- MgHgSi<sub>2</sub>P<sub>4</sub> (I-4, no. 82): r²SCAN+rVV10 mass per unit volume 4.04 g cm⁻³, energy relative to competing phases 1 meV atom⁻¹, cohesion energy 3.62 eV atom⁻¹
- NdIrGe (Pnma): DFT-r2SCAN mass per unit volume 11.30 g cm⁻³, energy relative to competing phases 10 meV atom⁻¹, DOS at E<sub>F</sub> 0.56 per eV per atom
- intermetallic TaFePt<sub>2</sub> (I4/mmm, no. 139): DFT-r2SCAN mass per unit volume 17.49 g cm⁻³, energy relative to competing phases 1 meV atom⁻¹, cohesion energy 6.61 eV atom⁻¹, DOS at E<sub>F</sub> 0.41 per eV per atom
- lanthanum gallium iodide (La<sub>4</sub>GaI<sub>5</sub>) (C2/m, no. 12): r²SCAN+rVV10 heat of formation -1.43 eV atom⁻¹
- MgGa<sub>2</sub>SiN<sub>4</sub> (Pmn2<sub>1</sub>, no. 31): DFT-HSE06 theoretical electronic band gap 4.48 eV
- BaSrZrSnO<sub>6</sub> (F-43m, no. 216): DFT-HSE06 net spin moment 0.00 μB per atom
- intermetallic GdNi<sub>4</sub>Al (Cmmm, no. 65): DFT-r2SCAN G 70 GPa, Young's modulus of elasticity 182 GPa
- AgZnPO<sub>4</sub> (silver zinc phosphate) (P6<sub>3</sub>, no. 173), (0001) face: DFT-r2SCAN (remark: perhaps lowered by a distortion) γ<sub>surf</sub> 0.54 J m-2
- MgHg2Te3 (Cc): r²SCAN+rVV10 mass per unit volume 6.52 g cm⁻³, energy relative to competing phases 13 meV atom⁻¹, cohesion energy 2.22 eV atom⁻¹
- titanium zinc oxide (Ti<sub>4</sub>Zn<sub>2</sub>O) (C2/m, no. 12): DFT-PBEsol G 72 GPa, Young's modulus of elasticity 186 GPa
- PrTa3O9 (P21/m): DFT-HSE06 (remark: 4f levels left out) theoretical direct gap E<sub>g</sub>^dir 4.23 eV, theoretical electronic band gap E<sub>g</sub> with SOC included 3.99 eV
- Ag2MoBr6 (R-3): r²SCAN+rVV10 net spin moment 0.22 μB per atom